DFT results

When purple plague (AuAl2) (Fm-3m, No. 225) is calculated with vdW-DF, the energy of formation is -0.42 eV/atom. Experiment gives it a formation enthalpy of -30.2 kcal/mol (298 K).